Computed values

dissociation of adsorbed N2H4 into 2 adsorbed NH2 on Mo(321) with 3.6 preadsorbed N(CH3)2 per nm², 1.11 nm² surface supercell by harmonic transition-state theory on RPBE//rev-vdW-DF2 (remark: any barrier to entering the layer is left out) => log10 of the reactive sticking probability at 300 °C, assuming no blocking by the layer -7.8